Simulation summary

r2SCAN gives eta-Mo3Ni3C a states at the Fermi level per eV per atom of its element (Mo 4d) of 1.14, a states at the Fermi level per eV per atom of its element (Ni 3d) of 1.16 and a states at the Fermi level per eV per atom of its element (C 2p) of 0.24.
r2SCAN predicts that ScAg2Zn (space group #119) has a states at the Fermi level per eV per atom of its element (Sc 3d) of 1.07, a states at the Fermi level per eV per atom of its element (Ag 4d) of 0.048 and a states at the Fermi level per eV per atom of its element (Zn 3d) of 0.008.
r2SCAN+rVV10 predicts that La6AlSe5 (space group #12) has a states at the Fermi level per eV per atom of its element (La 5d) of 0.63, a states at the Fermi level per eV per atom of its element (La 4f) of 0.13, a states at the Fermi level per eV per atom of its element (Al 3p) of 0.40 and a states at the Fermi level per eV per atom of its element (Se 4p) of 0.063.
r2SCAN predicts that MnRhSi (space group #46) has a states at the Fermi level per eV per atom of its element (Mn 3d) of 0.28, a states at the Fermi level per eV per atom of its element (Rh 4d) of 0.30 and a states at the Fermi level per eV per atom of its element (Si 3p) of 0.17.
r2SCAN+rVV10 predicts that Ra4Pd (space group #10) has a states at the Fermi level per eV per atom of its element (Ra 6d) of 0.59 and a states at the Fermi level per eV per atom of its element (Pd 4d) of 0.044.
r2SCAN+rVV10 predicts that Ba3Pd2Bi4 (space group #12) has a states at the Fermi level per eV per atom of its element (Ba 5d) of 0.35, a states at the Fermi level per eV per atom of its element (Pd 4d) of 0.33, a states at the Fermi level per eV per atom of its element (Bi 6s) of 0.020 and a states at the Fermi level per eV per atom of its element (Bi 6p) of 0.49.
r2SCAN gives Zr8C3As2N3 (space group P-3m1) a states at the Fermi level per eV per atom of its element (Zr 4d) of 0.33, a states at the Fermi level per eV per atom of its element (C 2p) of 0.058, a states at the Fermi level per eV per atom of its element (As 4s) of 0.009, a states at the Fermi level per eV per atom of its element (As 4p) of 0.15 and a states at the Fermi level per eV per atom of its element (N 2p) of 0.064.
r2SCAN gives LaPt4Ga2Al (space group #166) a states at the Fermi level per eV per atom of its element (La 5d) of 0.34, a states at the Fermi level per eV per atom of its element (La 4f) of 0.055, a states at the Fermi level per eV per atom of its element (Pt 5d) of 0.13, a states at the Fermi level per eV per atom of its element (Ga 4s) of 0.035, a states at the Fermi level per eV per atom of its element (Ga 4p) of 0.25 and a states at the Fermi level per eV per atom of its element (Al 3p) of 0.17.